Relaxed structures from a DFT study of the aqueous equilibrium [In(C6H4O2)2(H2O)2]⁻ + C6H4O2²⁻ ⇌ [In(C6H4O2)3]³⁻ + 2 H2O; ligand, in any protonation state: catecholate

They can include metastable forms and fragments. Learned potentials proposed many of the starting structures.

A dissolved species (18 C, 12 H, 1 In and 6 O atoms, charge -3, singlet), relaxed in B3LYP-D4 in a continuum of water:
37
pbc="F F F"
In -0.016 -0.006 0.005
O 2.083 -0.502 -0.365
C 2.754 -0.736 0.768
C 4.118 -1.068 0.775
C 4.809 -1.31 1.974
C 4.134 -1.22 3.193
C 2.768 -0.888 3.211
C 2.058 -0.642 2.025
O 0.758 -0.326 2.026
H 4.638 -1.135 -0.186
H 5.872 -1.566 1.946
H 4.659 -1.405 4.134
H 2.229 -0.814 4.161
O -0.324 0.659 -2.057
C -0.228 1.987 -2.179
C -0.375 2.637 -3.415
C -0.272 4.034 -3.526
C -0.017 4.803 -2.389
C 0.134 4.174 -1.141
C 0.034 2.78 -1.006
O 0.175 2.167 0.174
H -0.575 2.025 -4.3
H -0.39 4.511 -4.503
H 0.067 5.891 -2.462
H 0.334 4.767 -0.243
O -2.091 0.013 0.698
C -2.699 -1.163 0.506
C -4.036 -1.383 0.873
C -4.66 -2.624 0.661
C -3.945 -3.668 0.071
C -2.606 -3.471 -0.305
C -1.961 -2.24 -0.101
O -0.685 -2.038 -0.45
H -4.587 -0.558 1.335
H -5.704 -2.764 0.958
H -4.42 -4.638 -0.1
H -2.036 -4.283 -0.767

A dissolved species (18 C, 14 H, 1 In and 7 O atoms, charge -3, singlet), relaxed in B3LYP-D4 in a continuum of water:
40
pbc="F F F"
In -0.37 0.143 -0.885
O -1.654 -3.334 -0.872
C -1.572 -3.161 0.478
C -1.378 -4.286 1.287
C -1.32 -4.177 2.682
C -1.453 -2.919 3.277
C -1.648 -1.788 2.476
C -1.724 -1.871 1.071
O -1.949 -0.79 0.321
H -1.271 -5.26 0.8
H -1.166 -5.07 3.293
H -1.406 -2.813 4.365
H -1.758 -0.799 2.931
O 1.443 0.746 -1.981
C 2.544 0.197 -1.457
C 3.825 0.445 -1.976
C 4.972 -0.139 -1.413
C 4.849 -0.988 -0.312
C 3.578 -1.251 0.225
C 2.418 -0.68 -0.321
O 1.203 -0.925 0.184
H 3.911 1.112 -2.84
H 5.956 0.075 -1.842
H 5.734 -1.449 0.136
H 3.469 -1.915 1.089
O -1.709 1.584 -1.818
C -1.823 2.716 -1.111
C -2.654 3.77 -1.519
C -2.764 4.951 -0.765
C -2.035 5.087 0.418
C -1.196 4.044 0.845
C -1.068 2.856 0.107
O -0.273 1.856 0.495
H -3.221 3.652 -2.447
H -3.421 5.755 -1.109
H -2.112 6 1.016
H -0.62 4.142 1.771
O -0.882 -1.37 -2.353
H -1.37 -2.511 -1.412
H -0.084 -1.638 -2.831

A dissolved species (18 C, 14 H, 1 In and 7 O atoms, charge -3, singlet), relaxed in B3LYP-D4 in a continuum of water:
40
pbc="F F F"
In 0.907 -0.272 0.037
O 0.885 -2.21 -1.008
C -0.294 -2.827 -0.883
C -0.542 -4.089 -1.447
C -1.787 -4.725 -1.308
C -2.81 -4.098 -0.594
C -2.585 -2.835 -0.02
C -1.35 -2.181 -0.146
O -1.125 -0.98 0.399
H 0.267 -4.573 -2.005
H -1.948 -5.708 -1.76
H -3.784 -4.581 -0.479
H -3.379 -2.334 0.543
O 0.303 0.864 -1.751
C 1.347 1.439 -2.352
C 1.204 2.267 -3.477
C 2.316 2.862 -4.097
C 3.597 2.633 -3.592
C 3.765 1.808 -2.466
C 2.669 1.204 -1.832
O 2.813 0.418 -0.757
H 0.196 2.442 -3.865
H 2.171 3.502 -4.972
H 4.471 3.09 -4.065
H 4.765 1.623 -2.06
O 0.707 0.098 3.736
C -0.346 0.899 3.407
C -1.385 1.056 4.33
C -2.477 1.893 4.061
C -2.53 2.579 2.845
C -1.494 2.43 1.915
C -0.377 1.607 2.167
O 0.624 1.506 1.291
H -1.325 0.506 5.274
H -3.276 2 4.799
H -3.377 3.232 2.615
H -1.523 2.966 0.962
O 1.872 -1.114 1.789
H 1.161 -0.336 2.925
H 1.674 -2.06 1.845

A dissolved species (18 C, 14 H, 1 In and 7 O atoms, charge -3, singlet), relaxed in B3LYP-D4 in a continuum of water:
40
pbc="F F F"
In 0.427 -0.226 -0.226
O -1.918 1.909 1.755
C -1.558 2.825 0.808
C -1.602 4.181 1.149
C -1.27 5.175 0.219
C -0.882 4.803 -1.071
C -0.839 3.449 -1.422
C -1.186 2.428 -0.512
O -1.176 1.143 -0.87
H -1.899 4.448 2.167
H -1.308 6.228 0.51
H -0.61 5.563 -1.808
H -0.542 3.146 -2.43
O -0.655 -1.845 -1.243
C -0.097 -2.175 -2.41
C -0.613 -3.192 -3.23
C -0.007 -3.524 -4.455
C 1.132 -2.835 -4.875
C 1.666 -1.814 -4.07
C 1.077 -1.466 -2.845
O 1.571 -0.496 -2.065
H -1.506 -3.727 -2.892
H -0.434 -4.32 -5.072
H 1.612 -3.084 -5.825
H 2.56 -1.268 -4.388
O 1.59 -1.593 1.062
C 1.101 -1.642 2.304
C 1.787 -2.268 3.359
C 1.256 -2.303 4.659
C 0.022 -1.706 4.925
C -0.684 -1.076 3.886
C -0.173 -1.037 2.582
O -0.834 -0.455 1.569
H 2.755 -2.731 3.144
H 1.815 -2.799 5.458
H -0.399 -1.726 5.934
H -1.654 -0.608 4.078
O 1.675 1.392 0.421
H -1.505 1 1.618
H 1.302 2.226 0.1

A dissolved species with 12 outer waters (18 C, 36 H, 1 In and 18 O atoms, charge -3, singlet), relaxed in B3LYP-D4 in a continuum of water:
73
pbc="F F F"
In 0.371 -0.174 0.149
O 2.438 -0.746 -0.182
C 3.097 -1 0.958
C 4.432 -1.427 0.971
C 5.099 -1.676 2.181
C 4.434 -1.497 3.396
C 3.096 -1.07 3.401
C 2.417 -0.819 2.203
O 1.131 -0.41 2.184
H 4.946 -1.559 0.015
H 6.141 -2.008 2.165
H 4.946 -1.688 4.342
H 2.561 -0.926 4.344
O -0.064 0.346 -1.927
C -0.004 1.669 -2.147
C -0.35 2.235 -3.383
C -0.289 3.622 -3.586
C 0.117 4.462 -2.545
C 0.46 3.915 -1.3
C 0.404 2.532 -1.082
O 0.718 1.984 0.108
H -0.664 1.568 -4.191
H -0.56 4.039 -4.559
H 0.168 5.544 -2.695
H 0.774 4.561 -0.475
O -1.721 -0.037 0.804
C -2.391 -1.187 0.587
C -3.775 -1.285 0.786
C -4.453 -2.491 0.554
C -3.744 -3.613 0.119
C -2.36 -3.531 -0.092
C -1.664 -2.331 0.127
O -0.348 -2.218 -0.094
H -4.315 -0.398 1.128
H -5.533 -2.546 0.717
H -4.262 -4.559 -0.061
H -1.798 -4.401 -0.44
O 0.3 3.505 2.296
H 0.469 2.987 1.467
H 0.325 2.812 2.997
O 2.399 -0.014 -4.355
H 2.544 -0.741 -3.695
H 3.106 -0.129 -5.005
O -2.802 2.137 -0.36
H -2.412 1.314 0.039
H -2.157 2.403 -1.035
O -2.426 1.133 3.154
H -2.551 2.06 2.855
H -2.175 0.664 2.317
O 2.779 -1.99 -2.513
H 2.729 -1.532 -1.629
H 1.977 -2.567 -2.519
O 0.504 -3.53 -2.268
H -0.223 -3.359 -2.908
H 0.196 -3.078 -1.435
O -2.442 3.702 1.926
H -1.462 3.714 2.051
H -2.573 3.233 1.068
O -1.664 -2.941 -3.936
H -2.359 -3.6 -3.79
H -1.987 -2.122 -3.476
O 0.206 1.323 4.038
H 0.614 0.68 3.401
H -0.758 1.236 3.851
O -2.413 -0.653 -2.665
H -2.851 -0.901 -1.835
H -1.531 -0.278 -2.378
O -0.551 -2.207 3.356
H -1.225 -2.39 2.684
H 0.055 -1.556 2.92
O 3.308 2.473 0.796
H 3.225 3.057 1.564
H 2.372 2.275 0.543
